| Formula | Space group | Functional | Result |
|---|---|---|---|
| Sn<sub>2</sub>AgCs | Fd-3m | HSE06 | computed band-gap energy 0.0 eV |
| Fe2Rh | P-3m1 | r2SCAN | formation energy per atom -0.1 eV atom⁻¹ |